Simulation summary

* rutile tin dioxide (P42/mnm): HSE06@PBE calculated smallest direct gap 2.716 eV [experiment: band gap 3.6 eV (bulk)]